{"compound": "InScSe3", "space_group": "P63/mmc", "method": "DFT (LDA)", "lowest zone-center optical phonon frequency (negative if imaginary) [cm^-1]": 31.45}